amorphous HfO₂ film on amorphous Al₂O₃, interstitial H (charge -1; 0.1 Å into the amorphous HfO2 from the interface; nearest its centre are H at 0.0 Å, Hf at 1.9 Å and Hf at 1.9 Å) in a stack | PBEsol on HSE06 geometries (remark: atoms' shifts narrowly missed their lab check; one small model of the interface; includes a wider rearrangement of the stack) | mean defect-induced chemical shift of the aluminum 2p binding energy (initial state, 2 atoms, higher-valued of 2 environments at 3.2 Å from the defect centre) -0.07 eV | initial-state O 1s binding energy shift due to the defect, for a single atom 3.3 Å from the defect centre -0.01 eV | initial-state O 1s binding energy shift due to the defect, for a single atom 3.6 Å from the defect centre -0.12 eV